Simulation summary

[DFT (r2SCAN)] Ni6PdPt (space group P4/mmm, no. 123): density of states within about 0.4 eV of the Fermi level = 1.148 states/eV per atom, spin polarisation near the Fermi level = -74.05 %, largest spin moment on one atom = 0.904 μB
[mBEEF] Au8Mg2Pd (space group C2/m, no. 12), (110) face, t_film = 11.6 Å: calculated band gap = 0.0 eV
[HSE06+D3(BJ)] SSeW (space group Pnma, no. 62) (remark: doubtful: it includes the strain energy of another functional's geometry): energy of formation = -0.8 eV per atom
[PET-OMat-S (machine-learned potential)] Co12NiPtRh2 (space group I4/mmm, no. 139): shear modulus (Hill average) = 88.04 GPa, Young's modulus (Hill average) = 221.3 GPa, highest zone-centre vibration of the computed cell = 255.1 cm⁻¹, energy of mixing from RhCo6Pt and RhCo6Ni in the P4/mmm structure = 2.145 meV/atom, Poisson's ratio (Hill average) = 0.257, longitudinal speed of sound in a polycrystal = 5.101 km/s
[HSE03] SSe7Sn3V (space group Cm, no. 8), 2D sheet, thickness of 2 layers: largest spin moment on one atom = 1.414 μB
[MACE-MPA-0+D3(BJ) (machine-learned potential)] CdS3Te2Zn4 (space group Imm2, no. 44): volume = 24 Å³ per atom
[HSE12] wolframite InNbO4: calculated widest gap near the Fermi level = 5.407 eV, calculated gap between filled and empty levels = 5.407 eV
[DFT-PBEsol] AlSiS3 (space group P-31m): hole mass (harmonic mean over directions) = 0.488 m_e, shear modulus (Hill average) = 44.44 GPa, Young's modulus (Hill average) = 109.9 GPa, elastic constant C11 = 164.6 GPa, elastic constant C12 = 46.38 GPa, elastic constant C13 = 33.50 GPa
[DFT (r2SCAN)] Co2FeSi (space group Fm-3m, no. 225), Zn-for-Fe substitution, 1 out of 8: density of states within about 0.4 eV of the Fermi level = 0.188 states/eV per atom, spin polarisation near the Fermi level = 57.72 %, net spin moment of the cell = 42 μB, largest spin moment on one atom = 3.080 μB
[hybrid DFT (HSE06)] Pd3Sc2Sn2 (space group R3m, no. 160) (remark: doubtful: it includes the strain energy of another functional's geometry): energy of formation = -1.0 eV per atom
[hybrid DFT (HSE06)] AlAs4Ga2In (space group Pmm2, no. 25), neutral As vacancy defect (next to 2 Al and 2 In), 32-atom cell, chemical potentials of the pure elements (remark: doubtful: it includes the strain energy of another functional's geometry): defect formation energy = 3.3 eV
[r²SCAN+rVV10] GeScSe3 (space group Cmc21, no. 36), 2D sheet, thickness of 2 layers: mean distance to the nearest neighbour = 2.554 Å, height between the outermost atoms = 16.01 Å, mean spacing of the layers = 9.498 Å
[hybrid DFT (HSE06)] Ca2Ni4P3Zn (space group C222, no. 21), S-for-P substitution (5-fold site), 1 out of 9 (remark: doubtful: it includes the strain energy of another functional's geometry): substitution energy = -0.2 eV
[hybrid DFT (HSE06)] Ti2NbMo3N6 (space group R3), C substituting for N (site 1 of 2), 1 in 24: substitution energy = 1.3 eV
[HSE12] InSn (space group P-6m2), (11-20) surface, 4.9 Å film (remark: doubtful: the cells may differ in a second way, such as a distortion that only some of them made, so their differences needn't come from the stated change): work function = 4.0 eV
[PET-OMat-S (machine-learned potential)] AgNO3 (space group P21212), Na substituting for Ag, 1 in 8: substitution energy = -3.4 eV
[hybrid DFT (HSE06)] BaS3Sc2 (space group P-3m1, no. 164), (11-20) face, t_film = 3.8 Å: work function = 2.1 eV
[hybrid DFT (HSE06)] InAl3P2As2 (space group P3m1), neutral As vacancy (next to 4 Al), 32-atom cell (remark: doubtful): calculated widest gap near the Fermi level = 0.626 eV, net spin moment of the cell = 0.500 μB, largest spin moment on one atom = 0.039 μB
[DFT (r2SCAN)] Au2CuTa (space group P4mm, no. 99), (110) face, t_film = 6.1 Å: surface energy = 1.6 J/m²
[r²SCAN+D3(BJ)] CuMg4Zn (space group I422, no. 97), (100) face, t_film = 6.5 Å: work function = 3.5 eV
[DFT-PBEsol] CsCo3O6 (space group C2/m): volume = 14 Å³ per atom
[hybrid DFT (HSE06)] MgMnO6Sc2 (space group R-3, no. 148), (11-20) face, t_film = 5.3 Å: mean distance to the nearest neighbour = 1.910 Å, distance between the film's outermost nuclei = 4.400 Å, shortest distance between two atoms = 1.771 Å
[DFT-PBEsol] NbGa5Se9 (space group P1), middle pair (remark: doubtful): calculated widest gap near the Fermi level = 0.598 eV
[hybrid DFT (HSE06)] Ir4Co5 (space group I4/mmm), (110) surface, 11.0 Å film (remark: doubtful: it includes the strain energy of another functional's geometry): surface energy = 1.7 J/m²
[r²SCAN+D3(BJ)] Sn3Sr5 (space group Fmmm, no. 69), Sb-for-Sn substitution (8-fold site), 1 out of 12: substitution energy = -1.1 eV
[hybrid DFT (HSE06)] CrMnRuSb (space group F-43m), (110) surface, 6.5 Å film: calculated band gap = 0.0 eV
[DFT (r2SCAN)] CuK2S4V (space group Fddd, no. 70), Cl-for-S substitution, 1 out of 16: substitution energy = -0.3 eV
[DFT (r2SCAN)] La3Ni4Si2 (space group C2/m, no. 12), (010) face, t_film = 8.0 Å: density of states within about 0.2 eV of the Fermi level = 0.841 states/eV per atom
[DFT-PBEsol] WNi7 (space group P-6m2), neutral Ni vacancy (site 3 of 3), 24-atom cell (remark: doubtful: the average over energy may be far from the value at the Fermi level itself, and can even change the other way): density of states within about 0.4 eV of the Fermi level = 1.301 states/eV per atom
[DFT (r2SCAN)] C3Sc2W2 (space group C2/m, no. 12), (001) face, t_film = 5.2 Å: mean distance to the nearest neighbour = 2.087 Å, distance between the film's outermost nuclei = 3.217 Å, shortest distance between two atoms = 1.959 Å
[hybrid DFT (HSE06)] B11 TiAu (space group P4/nmm), Na substituting for Ti, 12.5% Na: density of states within about 0.4 eV of the Fermi level = 0.568 states/eV per atom
[r²SCAN+SOC] IrNb (space group P4/mmm, no. 123), (101) face, t_film = 4.6 Å (remark: doubtful: the cells may differ in a second way, such as a distortion that only some of them made, so their differences needn't come from the stated change): work function = 4.3 eV